Q: What does rVV10 give for In₃Co₂Mn [P4/mmm, #123] (remark: doubtful: it includes the strain energy of another functional's geometry)?
A: The E_f is 0.22 eV atom⁻¹.

Q: What does HSE give for LaBaC [P4/nmm, #129] (remark: doubtful: it includes the strain energy of another functional's geometry)?
A: The E_f is 0.19 eV atom⁻¹.

Q: What does r2SCAN+SOC give for GaAl₂Zn₃Au₃Zr₃ [P1̄, #2] (remark: doubtful: it includes the strain energy of another functional's geometry)?
A: The E_f is -0.50 eV atom⁻¹.

Q: What does PET-OMAD-S (machine-learned potential) give for Ga₂AlAs₂Bi [P3m1, #156]?
A: The E_f is -0.15 eV atom⁻¹.

Q: What does HSE give for PbBaTeO₆ [P312, #149]?
A: The E_f is -1.55 eV atom⁻¹.

Task: estimate the r²SCAN result for CrVB₂ [Amm2, #38].
Answer: E_f -0.65 eV atom⁻¹

Task: estimate the RPA@r2SCAN result for CdGeP₂ [P4̄m2, #115].
Answer: E_f -0.07 eV atom⁻¹
When CdGeP2 (I-42d) is measured, the formation enthalpy is -97.2 kJ/mol.

Task: estimate the r2SCAN+rVV10 result for ZrSnPtS6 [P3m1].
Answer: E_f -0.98 eV atom⁻¹